First-principles data

DFT (r2SCAN) gives crystalline TaAlN2/ZrO2, interfacial oxygen 2 nm⁻² (remark: a learned potential made the glass; this method failed its lab check) an effective work function of 3.896 eV.

r²SCAN+rVV10 with HSE06 band edges predicts that I41/amd ZrSiO4(110) on R-3m RbHoS2(10-14) (remark: 4f levels left out) has a valence offset (film less substrate) of -3.13 eV and a conduction offset (film less substrate) of 0.20 eV.